Simulation summary

We ran r2SCAN on B₃CoW₃ (space group Cmcm) and found that its ΔHf is -0.42 eV per atom.

We ran r2SCAN on InLaRu (space group Pnma) and found that its ΔHf is -0.42 eV per atom.